DFT results

At the r2SCAN shifted to the HSE06 gap level, K4IrO5 (I4) shows a refractive index at 589 nm (across c) of 2.20 and a refractive index at 589 nm (along c) of 1.86.
At the DFT-r2SCAN level, PdPt₃ (Cmmm) shows an interband ε2 (0.5 eV) of 105, an interband ε2 (0.75 eV) of 65, an interband ε2 (1 eV) of 48, an interband ε2 (1.25 eV) of 37, an interband ε2 (1.5 eV) of 28 and an interband ε2 (2 eV) of 20.
At the r2SCAN+rVV10 level, Rb₃Sc₂PaS₆ (C2/m) shows a net magnetic moment of 0.00 μB per atom.
According to r2SCAN+rVV10, BiMnSn₂Se₅ (Cmc2₁) has an elastic constant (C44) of 6.2 GPa, an elastic constant (C55) of 15.0 GPa and an elastic constant (C66) of 7.3 GPa.
At the DFT-r2SCAN level, Sr₂Pd₅As₂ (P4/mmm) shows a unscreened plasma energy of free electrons of 4.13 eV, a lowest plasmon of 11.60 eV, a sunlight absorbed by an opaque piece of 48 %, a daylight through a 10 nm film of 36 %, a width of hyperbolic range of 0.00 eV and a mean interband ε2 from 800 to 2500 nm of 18.
Measurements on SnSO4 (Pnma) find a density of 4.15 g/cm³ (orthorhombic, 298 K). At the r2SCAN+rVV10 level, SnSO₄ (Pnma) shows a shear modulus of 16.4 GPa, a Young's modulus of 41.6 GPa, a Poisson ratio of 0.27, a density of 4.31 g/cm³, a hydrostatic bulk modulus of 26.5 GPa and a universal anisotropy index of 0.81.
According to r2SCAN+rVV10, C₁₀H₂₀MoN₂O₂ (P1̄) has an electrons per atom (filled shells, C 2p) of 2.8, a band centre from the valence band top (filled shells, C 2p) of -6.55 eV, an electrons per atom (filled shells, O 2p) of 4.7 and a band centre from the valence band top (filled shells, O 2p) of -5.71 eV.
At the DFT-HSE06 level, Cs₂GaSb₂ (Pnma) shows a computed band gap of 1.51 eV.
According to DFT-HSE06, BaSrAuI (R3m) has a computed least direct gap of 0.23 eV, a computed band gap with spin-orbit coupling of 0.07 eV and a computed least direct gap with spin-orbit coupling of 0.10 eV.
At the r2SCAN+rVV10 level, C₈H₁₆N₂O₄ (P2₁/c) shows a distance to the next valence band of 0.00 eV.
According to DFT-r2SCAN, NH₄AgCl₃ (P4̄m2) has an absorption of a small sphere in water (400 to 700 nm) of 16 μm²/μm³ and an absorption of a small sphere in water (700 to 1350 nm) of 43 μm²/μm³.
At the r2SCAN+rVV10 level, RbLuCdSe₃ (Cmcm) shows a field gradient Vzz (Rb) of 1.85 ×10²¹ V/m², a field gradient's asymmetry (Rb) of 0.43, a quadrupole coupling size (Rb) of 5.97 MHz, a highest NQR line (Rb) of 3.07 MHz, a field gradient Vzz (Lu) of 11.4 ×10²¹ V/m² and a field gradient's asymmetry (Lu) of 0.22.
According to r2SCAN+rVV10, Ba₂BiSb₂ (Immm) has a shear modulus of 19.3 GPa, a Young's modulus of 49.8 GPa, a Poisson ratio of 0.29, a density of 6.60 g/cm³, a hydrostatic bulk modulus of 39.7 GPa and a universal anisotropy index of 0.67.
At the DFT-r2SCAN level, Y₄Cu₃Ag (Pmmm) shows a permittivity at 633 nm (ε1) of -3.1 and a permittivity at 633 nm (ε2) of 5.7.
At the DFT-r2SCAN level, Rb₃TcH₈ (I4̄2m) shows a computed band gap of 2.53 eV.
According to r2SCAN shifted to the HSE06 gap, Cu₂BeSnSe₄ (I4̄) has a refractive index at long wavelengths of 3.04, an electronic permittivity of 9.23, a refractive index at 589 nm of 4.08, a birefringence at long wavelengths of 0.003, a birefringence at 589 nm of 0.023 and an onset of direct absorption at 1 per μm of 1.23 eV.
According to DFT-r2SCAN, LaGeSi (I4̄m2) has a bulk modulus of 73 GPa.
At the DFT-r2SCAN level, Sr₆AgIn₅ (Cmmm) shows a mean Bader basin volume (Sr) of 21.9 Å³, a mean Bader basin volume (Ag) of 39.6 Å³ and a mean Bader basin volume (In) of 44.6 Å³.
According to r2SCAN+U, CrVW₂O₈ (Cmmm) has a mean Bader charge (Cr) of 1.94 e, a mean Bader charge (V) of 2.02 e, a mean Bader charge (W) of 2.90 e and a mean Bader charge (O) of -1.22 e.
At the DFT-r2SCAN level, ordered NaIn₀.₇₅Ga₀.₂₅S₂ (R3̄m) shows an electron density of states mass of 0.40 m_e, an effective density of conduction states at 300 K of 6.3e+18 per cm³, a distance to the next conduction band of 0.39 eV, a hole mass of 0.90 m_e, a hole density of states mass of 5.6 m_e and an effective density of valence states at 300 K of 3.3e+20 per cm³.
According to r2SCAN+rVV10, Rb3PaSn2S6 (C2/m) has a bulk over shear modulus of 2.04, a longitudinal sound speed of 3.93 km/s, a transverse sound speed of 2.14 km/s, a mean sound speed of 2.39 km/s, a Debye temperature of 233 K and a minimum lattice thermal conductivity of 0.49 W/(m K).
According to DFT-r2SCAN, La₉Mg₅Ni₄ (P4/mmm) has a volume of 27.6 Å³ per atom.
At the DFT-r2SCAN level, Mg7TiH16 (Fm-3m) shows a plasma frequency of 1.56 eV, a rms Fermi velocity of 4.86 ×10⁵ m/s and a resistivity times mean free path of 104 ×10⁻¹⁶ Ω m².
At the DFT-r2SCAN level, LaRh₂GeSb (P4/nmm) shows a resistivity times mean free path along worst axis of 58.2 ×10⁻¹⁶ Ω m².
At the r2SCAN+rVV10 level, SnBr4 (P21/c) shows a bulk modulus of 8 GPa.
According to DFT-r2SCAN, Rb₂In₂B₂P₄O₁₆(OH)₂ (P1̄) has a distance to the next valence band of 0.03 eV.
According to r2SCAN+rVV10, Ta₄MoSe₁₀ (R3m) has a states at the Fermi level per eV per atom of its element (Ta 5d) of 1.03, a states at the Fermi level per eV per atom of its element (Mo 4d) of 0.067 and a states at the Fermi level per eV per atom of its element (Se 4p) of 0.12.
According to r2SCAN+rVV10, NaAgHfCl6 (P-31c) has an electron mass (in the ab plane) of 2.9 m_e.
At the DFT-r2SCAN level, Sc₆BiP₂Se₃ (C2/m) shows a mean interband ε2 from 800 to 2500 nm of 17.
At the DFT-r2SCAN level, CaRh₂Ga₃ (Cmcm) shows an interband ε2 (3 eV) of 7.4 and an interband ε2 (5 eV) of 6.8.
According to r2SCAN+rVV10, ThTe₂Br₂ (C2/m) has a quadrupole coupling size (Br) of 72.7 MHz and a highest NQR line (Br) of 41.3 MHz.
At the DFT-r2SCAN level, Y₃Pd₂In₄ (P6̄) shows a plasma frequency of 3.08 eV, a rms Fermi velocity of 4.80 ×10⁵ m/s, a resistivity times mean free path of 25.6 ×10⁻¹⁶ Ω m², a lowest plasma frequency of 1.82 eV, a highest plasma frequency of 4.67 eV and a resistivity times mean free path along best axis of 11.4 ×10⁻¹⁶ Ω m².